DD-PBE0 on HSE06 geometries predicts that C on O's site next to a vacancy of O in α-Al2O3 in R-3c (charge -1, spin 1/2, about C1 symmetry, nucleus: Al with 4 O at 1.82 to 2.04 Å and 1 C at 1.88 Å, 3.63 Å from the atom with the most spin) has a ²⁷Al quadrupolar coupling constant of -18.1 MHz and a N↑ − N↓ in the atom's Voronoi cell of 0.028 electrons.